Computed values

K₃TeO₃F₃ in R3 by DFT (PBEsol) (remark: without LO-TO splitting) → maximum zone-center phonon frequency (no LO-TO splitting) 757 cm⁻¹